Computed values

Compound; Space group; Theory; Average Bader charge of Tl [e]; Average Bader charge of Ce [e]; Average Bader charge of Sn [e]; Average Bader charge of Te [e]
Ce1 Sn1 Te4 Tl2; #10; r²SCAN+rVV10; 0.46; 1.67; 0.77; -0.84